bare W(110) versus amorphous SiO2 with 4.1 OH per nm², initial uptake of HfCl4 after the inhibitor trimethoxy(phenyl)silane (100 Pa; a full layer wherever it stays), precursor at 10 Pa by transition-state theory on optB88-vdW//r2SCAN+rVV10 (no better than guessing on published processes) (remark: r2SCAN+rVV10 missed its lab check on sticking probabilities; first steps on ideal surfaces, not a film's selectivity; one patch of a glass that a learned potential made; the slab has a lower form; this approach missed its lab check on selectivity; uptake on W(110) may be too high) => lg of the substrate-to-substrate uptake rate ratio, W(110) divided by SiO$_{2}$, T = 150 °C 0.0, lg of the substrate-to-substrate uptake rate ratio, W(110) divided by SiO$_{2}$, T = 250 °C 0.0, lg of the substrate-to-substrate uptake rate ratio, W(110) divided by SiO$_{2}$, T = 350 °C -0.4